First-principles data

| Crystal | Symmetry | System | Functional | Remark | Result |
|---|---|---|---|---|---|
| GaS (gallium monosulfide) | - | two-dimensional crystal, on the lattice of GaSe | HSE06@PBE | - | computed minimum direct energy gap 2.201 eV |
| HfV₃O₈ | No. 47 | - | PET-OMat-S (machine-learned potential) | - | K0 220 GPa |
| Ga₃ScO₆ | No. 146 | - | SevenNet-l3i5 (machine-learned potential) | without LO-TO splitting | top zone-centre optical mode 635 1/cm |
| LiBaBi | No. 189 | -1% uniaxial strain along [0001] | PBE+D3 | without LO-TO splitting | top zone-centre optical mode 251 1/cm |
| Ge3C | P3m1 | - | MACE-MPA-0 (machine-learned potential) | - | V/N 17 A^3/atom |
| NbMoN₂ | No. 166 | - | PET-OMat-S (machine-learned potential) | - | V/N 11 A^3/atom |
| SrBaTi2O6 | Fm-3m | - | PW91 | - | V/N 13 A^3/atom |
| PbZn₃Te₄ | No. 156 | - | PBEsol | doubtful: it includes the strain energy of another functional's geometry | formation energy -0.3 eV per atom |